Simulation summary

Within GGA-PBEsol, a neutral Si interstitial in La2Pt4AlSi3 in C222 (30-atom cell) is found to have a DOS near E_F (about ±0.4 eV) of 0.444 states/eV per atom.

Within r²SCAN+SOC, an Ag substitutional on Bi (Ag_Bi) in BiInAu4Sb2 in I4/mmm, No. 139 (on 1 of 4 sublattice sites) is found to have a DOS near E_F (about ±0.4 eV) of 0.458 states/eV per atom.

Within HISS, a W substitutional on Ta (W_Ta) (next to 2 Ag, 7 Al, 3 Cu and 4 Ta) in Al2CuAgTa2 in Pm, No. 6 (on 1 of 12 sublattice sites) (remark: doubtful: the average over energy may be far from the value at the Fermi level itself, and can even change the other way) is found to have a DOS near E_F (about ±0.4 eV) of 0.349 states/eV per atom.

A Sb substitutional on Sc (Sb_Sc) (15-fold site) in Sc5Si3 in P63/mcm, No. 193 (on 1 of 20 sublattice sites) was studied in r²SCAN, where its DOS near E_F (about ±0.4 eV) equals 0.595 states/eV per atom.